Simulation summary

r2SCAN meta-GGA predicts that P_{Te} (next to 3 Be and 1 Zn) in Be3HgZn2Te6 [P3m1] (1 in 18) has a cell length a of 4.135 Å, a cell parameter along the c axis of 21.02 Å, an avg. dopant–NN distance (4 neighbors) of 2.224 Å and a lattice volume change on a per-atom basis of -2.502 %.
DFT (PBEsol) predicts that Va_{V}^{0} in Ti2VO6 [P42/mnm] (36-atom cell) (remark: doubtful) has a net spin magnetization integrated over the cell of 0.000 μ_B and a maximum local spin moment of 0.000 μ_B.
r2SCAN+rVV10 gives Hf2NbC3 [P-3m1] a DOS within ~0.4 eV of EF of 0.234 states/eV per atom.
DFT (PBEsol) predicts that Y_{La} in SrLaNiO4 [Cmcm] (1 in 4) has a DOS within ~0.4 eV of EF of 0.199 states/eV per atom, a spin polarization P close to the Fermi level of -8.31 %, a net spin magnetization integrated over the cell of 1.531 μ_B and a maximum local spin moment of 0.352 μ_B.
HSE06 hybrid DFT predicts that Cs2KIrH6 [Fm-3m] has a calculated Eg^dir of 4.041 eV.
PET-OMat-S (machine-learned potential) gives the (010) Na3Sr2CaSb2Bi surface [Amm2] (13.9 Å film) a surface energy per unit area of 0.53 J/m^2.
SevenNet-l3i5 (machine-learned potential) gives La2Cu2Ga [P4/mbm] an incompressibility of 51 GPa.
r2SCAN meta-GGA gives the (010) Hf3Ti2In surface [Cmmm] (6.6 Å film) a mean nearest-neighbour distance of 2.984 Å, a film thickness (nucleus to nucleus) of 4.394 Å and a shortest interatomic distance d_min of 2.950 Å.
HSE06 hybrid DFT predicts that a neutral Rh vacancy in ScRhGaAl4 [P4/mmm] (28-atom cell, from the pure elements) (remark: doubtful: it includes the strain energy of another functional's geometry) has an energy of formation of 4.23 eV.
DFT (PBEsol) predicts that Mg2V2O7 [C2/m] has a heat of formation of -2.59 eV atom⁻¹. In the lab, Mg2V2O7 (phase not stated) shows a formation enthalpy of -2836 kJ/mol (298 K).
r2SCAN+SOC predicts that v_{Cu}^{0} (9-fold site) in Hf3Cu4Si2 [P-62m] (27-atom cell, from the pure elements) (remark: doubtful: it includes the strain energy of another functional's geometry) has an energy of formation of 1.00 eV.
r2SCAN meta-GGA gives the (11-20) Li6NCl3 surface [P-3m1] (5.4 Å film) an electron affinity of 1.26 eV.
r2SCAN+D3(BJ)-ATM gives Bi_{Sn} in Al2SnWO8 [Cm] (1 in 4) a net spin magnetization integrated over the cell of 1 μ_B and a maximum local spin moment of 0.197 μ_B.
r2SCAN meta-GGA gives Zr_{Hf} (site 1 of 3) in Hf6TiN7 [R-3m] (16.7% Zr) a cell length a of 3.182 Å, an avg. dopant–NN distance (6 neighbors) of 2.285 Å and a lattice volume change on a per-atom basis of 0.532 %.
DFT (PBEsol) predicts that the (010) YAlO3 surface [Pmc21] (11.3 Å film) has a valence band maximum below the vacuum level of 6.18 eV.
DFT-LDA predicts that v_{Sn}^{0} (site 2 of 2) in SnSi5 [P3m1] (36-atom cell, Sn-rich) (remark: doubtful: it includes the strain energy of another functional's geometry) has an energy of formation of 0.91 eV.
r2SCAN meta-GGA predicts that Nb_{Ir} in CrIr3 [Pm-3m] (8.33% Nb) has a DOS within ~0.4 eV of EF of 0.723 states/eV per atom, a spin polarization P close to the Fermi level of 30.38 %, a net spin magnetization integrated over the cell of 6.803 μ_B and a maximum local spin moment of 2.546 μ_B.
r2SCAN meta-GGA predicts that the (110) Nb3Ru surface [Cmcm] (10.4 Å film) has a DOS within ~0.2 eV of EF of 0.818 states/eV per atom.
HSE06 hybrid DFT gives Ga2Al2NP3 [Cm] an atomic volume of 17.5 Å³ per atom.
PET-OMat-S (machine-learned potential) gives Fe2Co8Ni5Pd [Cm] a transverse sound velocity vt of the polycrystalline aggregate of 3.120 km s⁻¹ and a ΘD (elastic) of 461.4 K.
DFT-LDA gives a (10-10)-oriented film of MgSc3In2 (about 9 Å thick ({211} on the underlying cubic axes), with Ga for the outermost In) a vacuum work function of 3.20 eV.
HSE06 hybrid DFT predicts that a neutral Se-on-Au antisite (2-fold site) in ScAuOSe [P21] (32-atom cell) has a calculated largest energy gap near the Fermi level of 1.479 eV and a calculated energy gap between occupied and unoccupied states of 0.000 eV.
MACE-MPA-0 (machine-learned potential) gives InGa2Al2B3P8 [P2] a longitudinal wave velocity of the polycrystalline aggregate of 6.329 km s⁻¹, a transverse sound velocity vt of the polycrystalline aggregate of 3.408 km s⁻¹ and a ΘD (elastic) of 435.0 K.
HISS gives an atomically thin sheet of NbWS3Se [Pm] (1 layer) (remark: doubtful) a vacuum work function of 5.89 eV.
DFT (PBEsol) predicts that Mg4Sc5Ni [P4/mmm] (remark: without LO-TO splitting) has a top zone-centre optical mode of 267 cm⁻¹.
r2SCAN+D3(BJ)-ATM predicts that the (100) Hf2PdCu2 surface [P4/mbm] (3.4 Å film) has a vacuum work function of 4.00 eV.
r2SCAN meta-GGA gives SrPbGe [Pnma] an atomic volume of 29.6 Å³ per atom.
r2SCAN+rVV10+SOC predicts that Mo5S7SeTe2 [Cm] (remark: doubtful: it includes the strain energy of another functional's geometry) has a heat of formation of -0.87 eV atom⁻¹.
DFT-LDA gives Lu_{In} in delafossite AgInO2 (1 in 7) (remark: doubtful: it includes the strain energy of another functional's geometry) a substitution energy E_sub of -4.59 eV.
HSE06 hybrid DFT predicts that Ga_{Ir} in IrAl3 [P63/mmc] (12.5% Ga) (remark: doubtful) has a DOS within ~0.4 eV of EF of 0.224 states/eV per atom.
rev-vdW-DF2 predicts that Sr2Ag [Pnma] (remark: doubtful: it includes the strain energy of another functional's geometry) has a heat of formation of -0.20 eV atom⁻¹.
PBEsol+SOC predicts that UPtGa [P-62m] has a calculated VBM–CBM gap of 0.00 eV. As measured, UPtGa (P-62m) has a band gap of 0 eV (ZrNiAl type, a metal, no gap).